DFT results

1. HgNa2O2 (space group I4/mmm), +1.2% shear strain between [100] and [001]: PET-OMat-S (machine-learned potential) lowest q = 0 optical phonon frequency ν_opt (minus sign if imaginary) 113.0 cm^-1
2. PbMg3S2Se2 (space group Cmmm): PET-OMat-S (machine-learned potential) lowest q = 0 optical phonon frequency ν_opt (minus sign if imaginary) -52.79 cm^-1
3. IrPtAl2 (space group P4/mmm), +3% biaxial strain in the (001) plane, other dimensions held: SevenNet-0 (machine-learned potential) lowest q = 0 optical phonon frequency ν_opt (minus sign if imaginary) -53.10 cm^-1
4. O6Pb2ScTa (space group C2/m): PET-OMat-S (machine-learned potential) lowest q = 0 optical phonon frequency ν_opt (minus sign if imaginary) -46.63 cm^-1
5. O6Pb2SnTi (space group P4/mmm): PBE lowest q = 0 optical phonon frequency ν_opt (minus sign if imaginary) -205.6 cm^-1
6. In2SiF6 (space group Fm-3m): PBEsol lowest q = 0 optical phonon frequency ν_opt (minus sign if imaginary) 38.77 cm^-1, direction-averaged optical dielectric constant 2.986, mean long-wavelength refractive index 1.728, birefringence (n_e − n_o) 0.000
7. ZrSiS (zirconium silicon sulfide) (space group P4/nmm), +1.6% biaxial strain in the (110) plane: RPBE lowest q = 0 optical phonon frequency ν_opt (minus sign if imaginary) 122.8 cm^-1
8. ordered Cd0.25Zn0.75S0.75Se0.25 (space group P3m1): PBEsol lowest q = 0 optical phonon frequency ν_opt (minus sign if imaginary) 37.67 cm^-1
9. orthorhombic magnesium silicon nitride (space group Pna2_1): PBEsol lowest q = 0 optical phonon frequency ν_opt (minus sign if imaginary) 212.5 cm^-1, direction-averaged optical dielectric constant 4.415, mean long-wavelength refractive index 2.101
10. ordered TiNCl0.5Br0.5 (space group Pmm2): LDA lowest q = 0 optical phonon frequency ν_opt (minus sign if imaginary) 81.06 cm^-1
11. HfN4Sc3 (space group Pm-3m): PBEsol lowest q = 0 optical phonon frequency ν_opt (minus sign if imaginary) 200.7 cm^-1
12. Al5Ni (space group R-3c): EAM (force field) lowest q = 0 optical phonon frequency ν_opt (minus sign if imaginary) 93.34 cm^-1
13. ordered In0.5Ga0.5P0.5Sb0.5 (space group Pmm2): MACE-MPA-0 (machine-learned potential) lowest q = 0 optical phonon frequency ν_opt (minus sign if imaginary) 62.41 cm^-1
14. Ru3Ag (space group Cmmm): MACE-MPA-0 (machine-learned potential) lowest q = 0 optical phonon frequency ν_opt (minus sign if imaginary) -81.60 cm^-1
15. NbS2 (niobium disulphide) (space group P-3m1): GFN1-xTB (tight binding) lowest q = 0 optical phonon frequency ν_opt (minus sign if imaginary) 136.7 cm^-1
16. ordered HfS0.5Se1.5 (space group P3m1), +1% biaxial strain in the (0001) plane: PBE+D3(BJ) lowest q = 0 optical phonon frequency ν_opt (minus sign if imaginary) 23.35 cm^-1
17. ordered Si0.5Ge0.5 (space group R3m), +2.4% biaxial strain in the (0001) plane, other dimensions held: GFN1-xTB (tight binding) lowest q = 0 optical phonon frequency ν_opt (minus sign if imaginary) 78.90 cm^-1
18. ordered Hg0.5Zn0.5S0.5Te0.5 (space group R3m): PET-OMat-S (machine-learned potential) lowest q = 0 optical phonon frequency ν_opt (minus sign if imaginary) 33.42 cm^-1
19. BClCu4N2 (space group P4/mmm): PET-MAD-S 1.6 (machine-learned potential) lowest q = 0 optical phonon frequency ν_opt (minus sign if imaginary) 32.54 cm^-1
20. hcp hafnium metal: PBEsol lowest q = 0 optical phonon frequency ν_opt (minus sign if imaginary) 78.39 cm^-1
21. AgBiPCl, sheet, +2% biaxial strain in its plane: MACE-MPA-0 (machine-learned potential) lowest q = 0 optical phonon frequency ν_opt (minus sign if imaginary) -37.06 cm^-1
22. CoFe2Si (space group P4/mmm): PBE lowest q = 0 optical phonon frequency ν_opt (minus sign if imaginary) 157.8 cm^-1
23. In2CS (space group P3m1), +2% biaxial strain in the (0001) plane, other dimensions held: PBEsol lowest q = 0 optical phonon frequency ν_opt (minus sign if imaginary) 66.83 cm^-1
24. GaAlBi2 (space group P3m1): MACE-MPA-0 (machine-learned potential) lowest q = 0 optical phonon frequency ν_opt (minus sign if imaginary) 40.19 cm^-1